amorphous indium gallium oxide with an atomic In:Ga ratio of 1:2, H atom (neighbours In at 2.05 Å (which has 6 O), In at 2.19 Å (5 O); nearest O at 1.81 and 2.40 Å) at an O vacancy holding two H (charge +1; as two H on metals; the missing O was bonded to 1 In and 2 Ga; nearest metals Ga at 1.8 Å, In at 2.4 Å, In at 3.1 Å, Ga at 3.3 Å and Ga at 3.4 Å) by DFT (r2SCAN) (remark: a learned potential made the glass; this form is never the stable one in HSE06) → ¹H isotropic hyperfine coupling constant 797 MHz, ¹H hyperfine interaction along the principal axis of weakest coupling 792 MHz, ¹H hyperfine coupling tensor principal component (intermediate in magnitude) 797 MHz, principal value of A(¹H) with the largest magnitude 802 MHz
monoclinic hafnium oxide (P21/c, no. 14), Na at the Hf position (NaHf), defect charge -3, excluding free-carrier scattering, n_def = 1×10²⁰ cm⁻³, cell with a < b < c by PBEsol (partly with r2SCAN force constants) + T-matrix and Boltzmann transport (remark: the same calculation in r2SCAN missed its lab check on dopants that give free carriers; the defect's scattering is probably a little low; the host's anharmonic force constants fit less well than usual) → lattice thermal conductivity along the a axis at 300 K 10.1 W/mK, lattice thermal conductivity along the b axis at 300 K 11.7 W/mK, lattice contribution to the thermal conductivity normal to both the a and b axes at 300 K 8.85 W/mK
polar o-phase (Pca21) Hf0.5Zr0.5O2 (101) film with 8 layers of metal ions and vacuum on both sides, polar axis c, Hf and Zr in alternate planes, at -3% biaxial strain, with 1 × (OH⁻ added on the positive face and H⁺ added on the negative face) per 35 Å² cell by r2SCAN+rVV10 (remark: not checked against measurements) → interlayer separation Δz between cation planes 7 and 8 (plane 1 at the positive polar surface) 1.712 angstrom
adsorbed Ru monomer on O-modified Cu(111) (¼ ML O) by RPBE (remark: not checked against measurements; the adatom is metastable, as it's lower once it enters or rearranges the surface; the added element's arrangement is assumed) → minimum activation energy for surface diffusion by hopping 0.305 eV
a-InGaZnO4 cooled at a rate of 3 × 10¹² K/s, Zn atom (bonded to 4 O at 1.89 to 2.06 Å), pristine structure from quench run 7 by DFT (r2SCAN) (remark: such values missed their lab check; a learned potential made the glass; the sign means little, as η is near 1) → QCC C_Q for Zn-67 -21.5 MHz, ηQ 0.98
orthorhombic LaPt (Cmcm, no. 63), r2SCAN cell and atomic positions, with b > c > a by PBEsol + Boltzmann transport with a constant mean free path (remark: the same calculation in r2SCAN missed its lab check) → ordinary RH (B ∥ a, B → 0, 295 K) -1.44 ×10⁻¹⁰ m³/C, weak-field ordinary Hall coefficient at 295 K with the magnetic field along the b axis -0.360 ×10⁻¹⁰ m³/C, ordinary Hall resistivity per unit field ρH/B at 295 K for weak B along c (negative for electron-like conduction) -0.474 ×10⁻¹⁰ m³/C, ordinary Hall coefficient R0 in the weak-field limit at 295 K, averaged over directions (negative for electron-like carriers) -0.759 ×10⁻¹⁰ m³/C
an N vacancy near the interface of Si4O5N2 on Si(001), 2.1 Å into the amorphous Si4O5N2 from interface 1, at a site bonded to 3 Si, Fermi level at the VBM of Si, against N2 molecules by HISS (remark: one site in one model; the defect moves or rebonds away from this site; not converged with the cell's size; not checked against measurements) → E_f (q = 0) 4.01 eV
amorphous In-Ga-Zn oxide (In:Ga:Zn = 3:1:1), O atom (bonded to 3 In and 1 Ga; 2.60 Å from the defect) at an O vacancy holding one H (charge -1; as H on metal; the missing O was bonded to 3 In and 1 Ga; nearest metals Ga at 1.4 Å, In at 2.0 Å, In at 2.5 Å, In at 3.6 Å and Ga at 3.9 Å) by DFT (r2SCAN) (remark: not checked against measurements; a learned potential made the glass; metals trap two of the electrons, and in HSE06 such forms are almost never as stable as charge +1; without the cell's charged background, about 0.2 eV higher per unit of positive charge; with the core hole its sign may differ) → initial-state contribution to the O 1s binding energy shift from the average over O atoms in the defect-free film 0.16 eV, initial-state ΔBE(O 1s) vs. the same atom without the defect 0.13 eV
magnesium oxide (MgO), H in an interstitial position (H_i), charge +1, atom: Mg with 1 H at 1.93 Å and 6 O at 1.97 to 2.29 Å, 1.9 Å from the defect by PBEsol ΔSCF on r2SCAN geometries (remark: such values missed their lab check, which had only other elements; the frozen core may make Mg's shifts 10 to 20% too large) → ΔEB(Mg 2p) relative to the perfect crystal 0.65 eV
the gas-phase dissociative ionization e⁻ + CBrI3 → CBrI2 + I⁺ + 2 e⁻ by CCSD(T)//ωB97X-D3(BJ) → thermodynamic energy threshold E_thr at 0 K 11.84 eV
W (110), bare, H2 adsorbed on a full inhibitor layer of butanal (bound by butanal → C4H7O* + ½ H2; 4.0 per nm²), 1.48 nm² supercell by transition-state theory on optB88-vdW//r2SCAN+rVV10 (remark: r2SCAN+rVV10 missed its lab check on layers' densities and losses) → lg(k_des/s⁻¹), molecular desorption, T = 450 °C 13.1
methylated amorphous SiO2 (a model of SiOCH), with 2.8 Si-CH3 and 1.4 OH per nm², carrying the product of O-H* + MoOCl4 → O-MoOCl3* + HCl, reaction MoOCl3* + H2 → MoHOCl2* + HCl, 1.45 nm² cell, gas at 10 Pa by transition-state theory on ωB97M-V//r2SCAN+rVV10 (remark: not checked against measurements; one patch of a glass that a learned potential made; the reference surface relaxed to a lower form; the slab may have a lower form) → activation energy for reaction out of the adsorbed state from the Arrhenius equation at 250 °C 1.27 eV, common logarithm of the forward reaction rate coefficient (per second, from the adsorbed state) at 250 °C -2.3, log10 of the back-reaction rate constant in s⁻¹ at 250 °C 2.9, −kB d ln k_des/d(1/T) of the gaseous product at 250 °C 0.14 eV, common logarithm of k_des in s⁻¹ for the volatile product at 250 °C 12.8, log10 of the reaction probability per impingement at T = 250 °C -14.8
amorphous indium gallium zinc oxide with an atomic ratio of In:Ga:Zn = 4:1:1, In atom (bonded to 5 O; 3.33 Å from the defect) at interstitial H (charge +1; as a hydroxyl; nearest metals Ga at 2.4 Å, In at 2.7 Å, In at 2.7 Å, Ga at 2.9 Å and Ga at 3.1 Å) by LAK on r2SCAN geometries (remark: such values missed their lab check, which had only other elements; a learned potential made the glass) → indium-115 quadrupolar coupling C_Q -158 MHz
gas-phase dissociation PMe2(OSiMe3)⁺ → PMe(OSiMe3) + CH3⁺ by ωB97M-V//ωB97X-D3(BJ) (remark: not checked against measurements) → dissociation energy at 0 K 5.40 eV
polar α-In2Se3-type monolayer Ga2Te3 covered with a monolayer of InSe, (1×1)/(1×1) heterostructure, polar layer lattice-matched by strain and polarized away from the InSe on its six-coordinate side by rev-vdW-DF2 (remark: not checked against measurements; rough, as the gap is nearly or fully closed) → valence band edge referenced to the upper vacuum level -5.112 eV, conduction band edge Ec relative to the vacuum level on the upper side -5.104 eV
amorphous In-Ga-Zn oxide (In:Ga:Zn = 1:1:2), O atom (bonded to 2 In and 1 Zn at 1.93 to 2.17 Å), defect-free, quenched sample 2 by HSE06 on r2SCAN geometries (remark: such values missed their lab check; a learned potential made the glass) → ¹⁷O C_Q 6.54 MHz
monoclinic C7Lu4 (P21/c, no. 14), r2SCAN cell and atomic positions, with b > c > a by PBEsol + Boltzmann transport with a constant mean free path (remark: the same calculation in r2SCAN missed its lab check; its Fermi surface is small, so slight doping could change this greatly; it has a gap, or nearly one, in some functional, so may be no metal; the mean Hall coefficient's sign depends on the scattering that is assumed; so anisotropic that a polycrystal's value can lie far from the mean) → ordinary Hall coefficient R0 in the weak-field limit at 295 K, averaged over directions (negative for electron-like carriers) 6.69 ×10⁻¹⁰ m³/C
phosphosilicate glass with one P to eight Si (modelled as Si32P4O74), reaction Si-O + HBr → Si-Br + H-O of one molecule with one Si-O bond, at one 1.63 Å bond picked for a low product, with the attacked Si bonded to 4 O, and the leaving O to 2 Si at an angle of 137° to the bond by transition-state theory on r2SCAN+rVV10 (remark: not checked against measurements; the glass is a bond-switching model; may be several orders of magnitude too high; rough, as the saddle's unstable mode wasn't resolved; no tunnelling or back reaction) → log10 of the rate constant in s⁻¹ from the pre-reaction complex at 25 °C -35.3, log10 of the reaction rate per bond in s⁻¹ at 25 °C, in equilibrium with the gas at 1 bar -35.4
O vacancy filled by one H in amorphous In-Ga-Zn oxide, In:Ga:Zn atomic ratio 2:1:3, 16 electron-trapping sites sampled, Fermi level at the CBM by HSE06 (relaxed in HSE06) (remark: a learned potential made the glass; not checked against measurements) → fraction of sites for which q = +1 is the stable charge state 100 %
gas-phase ligand-exchange reaction CoCl2 + BH3 → CoHCl + BH2Cl by PBE0-D3(BJ)//ωB97X-D3(BJ) (remark: not checked against measurements) → ΔrH(298 K) 51.0 kJ/mol
the gas-phase protolysis MoO2I2 + CH3OH → MoO2(CH3O)I + HI by ωB97X-D3(BJ) → Mo–I interatomic distance for the bond that reacts in the first reactant 2.57 angstrom, MBO(Mo–I) for the reacting bond in the first reactant 1.12, Hirshfeld charge of Mo in the first reactant 0.75 e, H–O bond length (reacting bond, second reactant) 0.96 angstrom, H–O Mayer bond order in the second reactant (reacting bond) 0.98
LiNbO3-type lithium tantalate, H at the O position (HO) by hybrid DFT (HSE06) (remark: a further charge may be stable; this method missed its lab check) → most positive stable charge state 1 e, lower limit of the stable charge states 0.00 e
the gas-phase dissociative ionization e⁻ + Si(O)HBr → SiOBr⁺ + H + 2 e⁻ by ωB97M-V//ωB97X-D3(BJ) (remark: not checked against measurements) → thermodynamic energy threshold E_thr at 0 K 12.52 eV
tetragonal InLa2Rh2 (P4/mbm, no. 127), r2SCAN-optimized geometry by r2SCAN with spin–orbit coupling → Fermi velocity averaged over the Fermi surface 3.67 ×10⁵ m/s